Calculated properties

An O atom (bonded to 1 In, 1 Ga and 2 Zn; 3.29 Å from the defect) at interstitial H (charge -1; as a hydroxyl; nearest metals Zn at 2.5 Å, Ga at 2.5 Å, In at 2.8 Å, Zn at 2.8 Å and In at 3.0 Å) in amorphous phase of In-Ga-Zn-O with 2:2:1 cation stoichiometry was studied in r2SCAN (remark: not checked against measurements; a learned potential made the glass; metals trap two of the electrons, and in HSE06 such forms are almost never as stable as charge +1; without the cell's charged background, about 0.2 eV higher per unit of positive charge; with the core hole its sign may differ), where its initial-state chemical shift of the O 1s binding energy from its mean in the defect-free film equals 0.67 eV and its O 1s BE shift (initial state only, same atom, defective minus pristine) equals -0.24 eV.
A hydrogen–nitrogen defect pair (H_{i}–N_{C}) in cubic diamond (carbon) (charge +1, spin 1/2, about C3v symmetry, nucleus: C with 1 H at 1.20 Å and 3 C at 1.48 Å, with the most spin) was studied in PBEsol on HSE06 geometries, where its ¹³C Fermi contact term a equals 46.7 MHz, its ¹³C anisotropic hyperfine parameter b (A∥ = a + 2b) equals 57.2 MHz and its spin density integrated over the atom's Voronoi cell equals 0.363 electrons.